Simulation summary

## gas-phase dissociative ionization e⁻ + Sb(OMe)3 → Sb(OMe)2⁺ + OCH3 + 2 e⁻
PBE0-D3(BJ)//ωB97X-D3(BJ) results
remark: not checked against measurements
minimum energy thermochemically required for the reaction at 0 K: 10.05 eV

## GeH2⁺ (weakly bound adduct) + I + 2e⁻ channel in electron-impact ionization of gas-phase GeH2I
ωB97M-V//ωB97X-D3(BJ) results
remark: not checked against measurements
minimum energy thermochemically required for the reaction at 0 K: 10.43 eV

## dissociative ionization of gaseous Ru(C2H4)(CO) by electron impact to give Ru(C2H4) + CO⁺ + 2 e⁻
PBE0-D3(BJ)//ωB97X-D3(BJ) results
remark: not checked against measurements; a ground state's spin is unsure
minimum energy thermochemically required for the reaction at 0 K: 16.03 eV

## the gas-phase dissociative electron attachment e⁻ + TeOF2 → TeF2 + O⁻
r²SCAN-D4//ωB97X-D3(BJ) results
remark: not checked against measurements
minimum energy thermochemically required for the reaction at 0 K: 3.10 eV

## reaction GeCl2Br2(g) + e⁻ → GeClBr2⁻(g) + Cl(g)
CCSD(T)//ωB97X-D3(BJ) results
remark: not checked against measurements
minimum energy thermochemically required for the reaction at 0 K: -0.13 eV

## gas-phase dissociative electron attachment e⁻ + MoO2(Me-amd)2 → MoO2(Me-amd)⁻ + Me-amd, Me-amd: N,N'-dimethylacetamidinato
ωB97M-V//ωB97X-D3(BJ) results
remark: not checked against measurements
minimum energy thermochemically required for the reaction at 0 K: 1.64 eV

## process WF2Cl4(g) + e⁻ → WFCl4(g) + F⁺(g) + 2e⁻
B2GP-PLYP-D3(BJ)//ωB97X-D3(BJ) results
remark: not checked against measurements
minimum energy thermochemically required for the reaction at 0 K: 21.37 eV

## gas-phase dissociative electron attachment e⁻ + Sn(iPr)(NMe2)3 → Sn(iPr)(NMe2)2 + NMe2⁻
ωB97M-V//ωB97X-D3(BJ) results
remark: not checked against measurements
minimum energy thermochemically required for the reaction at 0 K: 2.06 eV